According to PBEsol on rescaled r2SCAN geometries, interstitial P in Al (Fm-3m) (under 1 bar each of PH3 and H2, if no compound forms) (remark: not checked against measurements) has a log₁₀ c<sub>eq</sub> (dissolved P atoms per host atom, T = 100 °C) of -26.1, a log₁₀ c<sub>eq</sub> (dissolved P atoms per host atom, T = 400 °C) of -13.7 and a log₁₀ c<sub>eq</sub> (dissolved P atoms per host atom, T = 800 °C) of -7.8.
According to RPBE on rescaled r2SCAN geometries, the P interstitial in trinickel aluminide (No. 221) (under 1 bar of P2, if no compound forms) (remark: not checked against measurements; run without spin, though r2SCAN would give the crystal moments; beyond the dilute limit, so only a formal value) has a log₁₀ c<sub>eq</sub> (dissolved P atoms per host atom, T = 100 °C) of -0.6.